* NaSbF4 (P21/c): r2SCAN+rVV10 average electron effective mass 1.30 m₀
* Y2CdF8 (C2/m): r2SCAN m*h,b 5.8 m₀, hole mass 11° off [10−1] 13 m₀, hole effective mass mh* at 29° from the (001) normal 20 m₀
* CeNi2Ge2 (I4/mmm): r2SCAN imaginary part of the interband dielectric function at 0.5 eV 71, imaginary part of the interband dielectric function at 0.75 eV 48, imaginary part of the interband dielectric function at 1 eV 29, imaginary part of the interband dielectric function at 1.25 eV 22, imaginary part of the interband dielectric function at 1.5 eV 17, imaginary part of the interband dielectric function at 2 eV 11
* YSc2Sb3 (I4/mmm): r2SCAN+rVV10 ΔHf -1.20 eV/atom
* Ca2Ni3PdSb4 (P-4m2): r2SCAN reflectivity (450 nm) 37 %, reflectivity (550 nm) 39 %, reflectivity (633 nm) 51 %, reflectivity (650 nm) 53 %
* LiLa2Te4 (P21/m): r2SCAN+rVV10 occupied Te 5p band center relative to the Fermi level -2.98 eV
* CsK3Au2H6 (P-3m1): r2SCAN 5p orbital population per Cs atom (occupied states) 6.0, centre of gravity of the occupied Cs 5p states with respect to the top of the valence band -8.70 eV, 3p orbital population per K atom (occupied states) 6.0, centre of gravity of the occupied K 3p states with respect to the top of the valence band -13.89 eV, 5d orbital population per Au atom (occupied states) 9.7, centre of gravity of the occupied Au 5d states with respect to the top of the valence band -3.26 eV
* In2WO6 (P212121): r2SCAN Pugh's ratio B/G 2.85, longitudinal acoustic velocity 5.65 km s⁻¹, speed of sound (transverse waves) 2.76 km s⁻¹, Debye sound velocity vD 3.11 km s⁻¹, Debye temp. 400 K, amorphous limit of the lattice thermal conductivity 1.2 W m⁻¹ K⁻¹